{"formula": "reaction Ru(CH2CHCHCH2)(PhEt)* → Ru(CH2CHCHCH)(PhEt)* + H* on Ru(0001) precovered with 0.6 PhEt per nm²", "case": "1.59 nm² cell, PhEt: ethylbenzene", "xc": "harmonic transition-state theory on rev-vdW-DF2", "remark": "this method missed its lab check on clean surfaces' barriers; a bond is so stretched that an adsorbate may be little more than its pieces; may be too fast, as any rise to the separated fragments isn't counted", "log₁₀ of the forward rate constant kf (s⁻¹) at 200 °C": 11.3, "log₁₀ of the forward rate constant kf (s⁻¹) at 300 °C": 11.5, "log₁₀ of the forward rate constant kf (s⁻¹) at 400 °C": 11.6}
{"formula": "reaction Ir(cod)(Cp)* + O* → Ir(Cp)* + cyclo[CH(O)CH2CH2CHCHCH2CH2CH]* on Ir(211)", "case": "cod: 1,5-cyclooctadiene", "xc": "harmonic transition-state theory on r2SCAN+rVV10//rev-vdW-DF2", "remark": "the same calculation in rev-vdW-DF2 missed its lab check on barriers; an adsorbate's ring lies on the surface, and has nearly left its metal; the saddle is only one stage's, and another may be higher; the barrier may be far too high, as the path may not begin at the reactant's lowest pose; DFT didn't follow the whole path", "log10 of the forward reaction rate per site in s⁻¹ at unit coverages and 200 °C": -24.2, "log10 of the forward reaction rate per site in s⁻¹ at unit coverages and 300 °C": -17.9, "log10 of the forward reaction rate per site in s⁻¹ at unit coverages and 400 °C": -13.4}
{"formula": "N2H4* → NH2NH* + H* on Mo(321) precovered with 1.2 C6H6/nm²", "case": "A = 1.67 nm²", "xc": "harmonic transition-state theory on rev-vdW-DF2", "remark": "this method missed its lab check on clean surfaces' barriers", "log₁₀ of the forward rate constant kf (s⁻¹) at 200 °C": 9.2, "log₁₀ of the forward rate constant kf (s⁻¹) at 300 °C": 9.8, "log₁₀ of the forward rate constant kf (s⁻¹) at 400 °C": 10.3, "log10(k_rev/s⁻¹) at 300 °C, per site at unit coverages": -1.5}
{"formula": "H loss from cyclo[C(CH3)CH2CH2CH2CH2]* to the surface, giving cyclo[C(CH3)CH2CH2CH2CH]* + H*, on Rh(100)", "xc": "harmonic transition-state theory on RPBE//rev-vdW-DF2", "log₁₀ of the forward rate constant kf (s⁻¹) at 200 °C": 12.6, "log₁₀ of the forward rate constant kf (s⁻¹) at 300 °C": 12.7, "log₁₀ of the forward rate constant kf (s⁻¹) at 400 °C": 12.7, "log10(k_rev/s⁻¹) at 300 °C, per site at unit coverages": 8.2}